DFT results

crystal & space group & case & theory & remark & result \\
\hline
tetragonal TiTaMo6 & P4/mmm & under an applied pressure of 6 GPa & PBE & - & density of states within about 0.2 eV of the Fermi energy 0.573 states/eV per atom \\
WTe2 & - & sheet & PBEsol & - & ΔHf -0.1 eV atom⁻¹ \\
hexagonal HfZr5N6 & P-6m2 & ε_biax = +3.6% in the (10-10) plane & PBEsol & - & density of states within about 0.4 eV of the Fermi energy 0.316 states/eV per atom; ΔE vs. the undeformed cell 50.09 meV/atom; avg. in-plane stress (+ = tension) 17.94 GPa \\
monoclinic ordered Hf0.25Zr0.75O2 & Pm & ε_biax = +1.2% in the (001) plane & LDA & - & hole eff. mass (directional harmonic avg.) 2.634 m₀ \\
monoclinic Pb2OF5 & C2/m & keeping the Sn2OF5 lattice & HSE06@PBE & - & calculated lowest direct bandgap 2.526 eV \\
trigonal MgGeN2 & P3m1 & ε_biax = +0.8% in the (0001) plane & PET-MAD-S 1.6 (machine-learned potential) & - & cell volume per atom 12 Å^3/atom \\
L21 NbFe2Al & - & - & r2SCAN & - & bulk elastic modulus 229 GPa \\
trigonal Al3N2P & P3m1 & - & LAK & - & density of states within about 0.4 eV of the Fermi energy 0.041 states/eV per atom \\
BiSbAs2O10 & P-1 & - & MACE-MPA-0 (machine-learned potential) & - & bulk elastic modulus 55 GPa \\
rhombohedral La4Zr3O12 & R-3 & - & PBEsol & - & cell volume per atom 14 Å^3/atom \\
SnZnTe2 & Cm & - & optB86b-vdW & doubtful: it includes the strain energy of another functional's geometry & ΔHf -0.2 eV atom⁻¹ \\
monoclinic SbB7N8 & Cm & uniaxial strain ∥ [010]: +0.75% & PBE+D3(BJ) & - & calculated band gap 0.0 eV \\
tetragonal YScAlN3 & I4mm & - & revPBE & - & calculated lowest direct bandgap 0.631 eV \\
tetragonal CuSnO2 & P4mm & - & LDA & - & cell volume per atom 14 Å^3/atom \\
trigonal ordered Mg0.5Zn0.5O & P3m1 & - & PET-OMAD-S (machine-learned potential) & - & cell volume per atom 12 Å^3/atom \\
EuCd2As2 & P-3m1 & - & PBE & - & calculated band gap 0.0 eV \\